Calculated properties

## Si(110) surface with all other sites capped by H, band of the bend of SiH bonded to Ge and two Si (2 modes per cell) beside the reacting site before the step SiH4(g) → SiH3* + H* (at two bonded surface atoms (bare Ge and bare Ge)), 1.3 nm² cell
r2SCAN+rVV10 results
intensity-weighted mean harmonic frequency: 620 cm⁻¹
harmonic vibrational frequency upon H-to-D isotopic substitution: 459 cm⁻¹

## amorphous In-Ga-Zn-O (In:Ga:Zn = 4:1:1), In atom (with a share of the trapped electrons; neighbours O at 2.10, 2.19, 2.21, 2.34 and 2.50 Å; nearest metal In at 2.74 Å; 2.72 Å from the defect) at interstitial H (charge -1; as a hydroxyl; nearest metals In at 2.6 Å, In at 2.7 Å, In at 2.7 Å, In at 3.0 Å and In at 3.1 Å)
r²SCAN results
remark: a learned potential made the glass; it may ionize in a larger cell; metals trap two of the electrons, and in HSE06 such forms are almost never as stable as charge +1
excess s-electron population in the atomic sphere over that of the same atom in the absence of the defect: 0.08

## initially clean GaN(10-10) with 3.0 nm⁻² of N replaced, each by 3 Br, 0.99 nm² cell
r2SCAN+rVV10 results
remark: a rebuilt layer, which a real surface needn't reach
⟨q_Bader⟩, added Br, CN_Ga = 2: -0.51 e
d_Br-Ga (avg.), added Br bound to 2 Ga: 2.476 Å

## •Si≡O3 defect near the SiO2/Si(110) interface, 4.3 Å into the amorphous SiO2 from interface 2, total charge 0, reaction: Si• + H2O → Si-OH + H
LC-ωPBE results
remark: one path at one site in one model; an end point may not be fully relaxed; more than one step, with one saddle converged; the path dips below its start; not checked against measurements
forward energy barrier: 0.38 eV

## bare (110) surface of RuO2, ordered monolayer of the phosphonic acid C8H19O3P (R-PO(OH)2 → RPO3H* + H*, R = octyl, H* on a surface anion), 3.4 molecules per nm², 2 per cell
optB88-vdW on rev-vdW-DF2 geometries results
remark: this kind of calculation missed its lab check; r2SCAN+rVV10's magnetism here may be an artefact; such changes were mostly too negative; noisy by about 0.05 eV; without spin, though the layer may be magnetic
work-function modification Δϕ due to the coating: -0.32 eV

## cubic yttrium(III) oxide, defect pair of yttrium-site germanium and oxygen-site fluorine, charge -2, on the Y site with 6 O at 2.25 to 2.33 Å
r²SCAN results
atoms-in-molecules (AIM) charge of one yttrium atom 5.8 Å from the defect's center: 2.19 e

## amorphous In-Ga oxide (In:Ga = 1:2), Ga atom (neighbours O at 1.83, 1.89 and 1.90 Å; H at 1.57 Å; nearest metal Ga at 3.12 Å; 1.57 Å from the defect) at interstitial H (charge -1; as H on metal; nearest metals Ga at 1.6 Å, Ga at 2.2 Å, Ga at 2.6 Å, In at 2.8 Å and Ga at 3.1 Å)
LAK ΔSCF on r2SCAN geometries results
remark: not checked against measurements; a learned potential made the glass; usually not the lowest form at this charge; without the cell's charged background, about 0.2 eV higher per unit of positive charge
Ga 2p binding energy relative to the average for gallium in the defect-free film: -0.59 eV

## cleavage of the In–As bond by HF in water for the In(OH)2(H2O)-AsH2 cluster model of InAs, no further explicit waters, etchant at 1 mol/L, an alternative to the lowest path found, a path on which the metal first binds the new group
ωB97M-V/C-PCM//B3LYP-D4 results
remark: this method missed its lab check; the metal has fewer neighbors than in many solids, so may react far more easily than its film; the metal may hold too few waters; ωB97M-V's barriers on metals are below measured ones
Δ‡G at 25 °C (greatest increase from the reactants or any preceding local minimum): 136.5 kJ mol⁻¹